Calculated properties

Sc2VIr5B2 (P4/mbm), C substituting for B, 1 in 8; DFT-r2SCAN (remark: doubtful); total magnetization of the cell 5.799 μ_B
ilmenite-type ZnGeO3 (R-3, No. 148), copper atom occupying a zinc lattice site, 1-in-8 replacement; DFT-PBEsol; total magnetization of the cell 1 μ_B; largest local magnetic moment (spin contribution) 0.629 μ_B
La3PdPtGe2 (C2/c); DFT-HSE06; average volume per atom 25.5 Å3/atom
BaSc2As2 (I4/mmm), (100) surface, 4.4 Å film; vdW-DF3-opt1 (remark: doubtful: it includes the strain energy of another functional's geometry); E_surf 0.93 J m-2